Simulation summary

Calculations on C16H19IO3S (space group P-1) with r2SCAN+rVV10 shifted to the HSE06 gap yield a principal refractive index at 589 nm (36° from b) of 1.63, a n (λ = 589 nm, E at 51° to a) of 1.84 and a refractive index (589 nm, 37° from c) of 1.97.
With HSE06, we obtain for Na2FeAlO4 (space group P2/m) a theoretical band-gap energy of 3.08 eV.
With r2SCAN, we obtain for ScFe3C (space group Pm-3m) a R at λ = 450 nm of 39 %, a R at λ = 550 nm of 43 %, a R at λ = 633 nm of 44 % and a R at λ = 650 nm of 44 %.
With r2SCAN+rVV10, we obtain for Sr2ThHfP4 (space group P2/m) a cell volume per atom of 25.0 Å3/atom.
With r2SCAN, we obtain for copper selenate (space group C2/c) a μ_Cu of 0.69 μB. Experiment gives CuSeO4 (Pnma) an ordered moment of 0.9 μB (for Cu, 7.2 K).
With r2SCAN, we obtain for Rh3IrCu (space group P-1) a zz component of the Cu electric-field-gradient tensor in its principal axis system of -0.64 ×10²¹ V/m², an EFG asymmetry (Cu) of 0.24, a magnitude of e²qQ/h at the Cu site of 3.40 MHz and a highest NQR transition frequency for Cu of 1.72 MHz.
Calculations on ZrNi2Sn2 (space group P4/nmm) with r2SCAN yield a ρλ along the worst axis of 22.9 ×10⁻¹⁶ Ω m².
With r2SCAN, we obtain for Sc6BiSb2Se3 (space group C2/m) a compression modulus of 75 GPa.